HSE06 ΔSCF on r2SCAN geometries predicts that the O-F pair (O(N)–F(i)) in wurtzite GaN (P63mc) (charge 0, atom: F with 5 Ga at 1.89 to 2.42 Å, 1 O at 2.22 Å and 4 N at 2.38 to 2.45 Å, part of the defect) (remark: such values missed their lab check, which had only other elements) has a F 1s binding energy minus that of fluorine substituting for nitrogen in charge state +2 of -2.96 eV.

HSE06 on r2SCAN geometries gives a Zn atom (neighbours O at 1.89, 1.95, 2.07 and 2.30 Å; H at 1.79 Å; nearest metal Ga at 2.79 Å; 1.79 Å from the defect) at interstitial H (charge 0; as H on metal; nearest metals Zn at 1.8 Å, In at 2.4 Å, Zn at 2.5 Å, In at 2.9 Å and Ga at 3.2 Å) in low-density amorphous InGaZnO4 (5.53 g/cm³) (remark: a learned potential made the glass; this form is never the stable one in HSE06) a s contribution to the local spin moment in the PAW sphere of -0.014 electrons, a spin-up minus spin-down p occupancy of the atom's PAW sphere of 0.011 electrons and a net spin of d character in the atom's projector augmented-wave sphere of 0.054 electrons.

transition-state theory on r2SCAN+rVV10 predicts that the reaction HfCp(NMe2)3 → Hf(C5H5)(NMe2)2* + NMe2* (HfCp(NMe2)3 = (cyclopentadienyl)tris(dimethylamido)hafnium) at a full inhibitor layer of methanesulfonic acid (bound by MeSO3H → CH3SO3* + ½ H2; 6.1 per nm²), less one molecule per cell, on bare W(110) (1.48 nm² cell, gas at 10 Pa) (remark: not checked against measurements; a lower path may exist; from a constrained structure, not a true saddle; the final products' energy is unknown; the inhibitors move aside, over an unknown barrier; with estimated vibrations) has a log10 of the net rate per site in s⁻¹ at 150 °C, ignoring competing reactions of -69.0, a log10 of the net rate per site in s⁻¹ at 250 °C, ignoring competing reactions of -57.2 and a log10 of the net rate per site in s⁻¹ at 350 °C, ignoring competing reactions of -49.1.

r2SCAN on r2SCAN+rVV10 geometries predicts that an O atom (bonded to C; one of 4 alike) of intact adsorbed Cr(CO)6 on pristine NiAl(110) (coverage 1.08 per nm²) (remark: at best metastable, as a reacted form is lower; a charge-transfer final state, so the main line may lie higher) has a Bader charge on O in the core-hole state, including the charge of the hole of -0.72 e and a Bader electrons gained by the adsorbate upon core-hole creation (overestimates the charge transfer) of 0.88.

r2SCAN+rVV10//rev-vdW-DF2 predicts that a NH adsorbate on γ-phase TiAl(110) with Al termination (remark: the same calculation in rev-vdW-DF2 missed its lab check; the slab's lower magnetic state isn't used) has a formation energy w.r.t. NH3(g) + H2(g) of -1.08 eV.

GGA-PBEsol predicts that NbN (Fm-3m) (in shear on (110) along [1-10], other stresses relaxed) (remark: in r2SCAN the structure is unstable, or nearly so, even before it's strained) has a shear stress (true) at 21% applied shear strain of 27.2 GPa and a shear stress (true) at 24.5% applied shear strain of 24.7 GPa.

GGA-PBEsol gives the monoclinic polymorph of ZrO2 (space group P21/c) (clamped to the polar phase's (101) plane at +2% biaxial strain, in its own lowest orientation) (remark: not checked against measurements) a mean static dielectric constant at fixed strain of 21.1, a static permittivity normal to the film (at fixed strain, with its long axis at about 45° to the film's normal, its twofold axis in the film's plane and the normal within its obtuse angle) of 22.8, an orientationally averaged ε∞ of 5.47, a lowest principal low-frequency permittivity at constant strain, electronic plus ionic of 18.5, an intermediate principal static dielectric constant at constant strain of 20.9 and a largest eigenvalue of the static dielectric tensor at fixed strain of 23.8.

scalar-relativistic CCSD(T) gives a pair of neutral H and Hf atoms in vacuum (lowest electronic state found, relative to the separate atoms) (remark: not checked against measurements; lacks spin-orbit coupling, which matters here) an interatomic potential at 1 Å of 8.499 eV, an interatomic potential at 1.1 Å of 4.458 eV, an interatomic potential at 1.2 Å of 1.770 eV, an interatomic potential at 1.3 Å of -0.030 eV and an interatomic potential at 1.4 Å of -1.213 eV.

ωB97M-V//ωB97X-D3(BJ) predicts that gaseous InCl(OiPr) (name: chloro(isopropoxo)indium) has an In 5s AO contribution to the ionized MO (vertical ionization) of 40 %, an O 2p AO contribution to the ionized MO (vertical ionization) of 18 %, a Cl 3p AO contribution to the ionized MO (vertical ionization) of 15 %, an In 5p AO contribution to the ionized MO (vertical ionization) of 15 %, a proportion of the orbital losing an electron on vertical ionization that is not described by the free atoms' occupied shells of 6 % and a root-mean-square radius of the orbital emptied on vertical ionisation of 2.1 Å.

a collision-limit estimate on ωB97M-V//PBE0-D3(BJ) predicts that the gas-phase reaction [ZrCl4]2 → 2 ZrCl4 (remark: not checked against measurements) has an upper bound on log10(k∞/s⁻¹) at 200 °C of 12.7.

PBEsol ΔSCF on r2SCAN+rVV10 geometries predicts that a Si atom (in C2H6Si; bonded to 2 C, and to 3 Mo of the surface) of the adsorbed product of the step SiMe3* → SiMe2* + Me* (earlier: SiMe3(NMe2) dissociates at its bond to NMe2) on adsorbate-free Mo (110) facet (coverage 0.89 per nm²) (remark: not checked against measurements; the product may have lower forms) has a core-level Si 2p3/2 binding-energy shift (relative to Si bonded to N and 3 C in gaseous SiMe3(NMe2), after adding the adsorbate-free surface's work function) of -1.72 eV.

ωB97X-D3(BJ) predicts that gaseous AsMe3⁺ (doublet, cation of: trimethylarsine) has a Hirshfeld charge on As of 0.54 e, a net charge on each methyl ligand from Hirshfeld population analysis of 0.15 e, a Hirshfeld spin density on As of 0.72 and a sum of Hirshfeld atomic spin populations within each CH3 ligand of 0.09.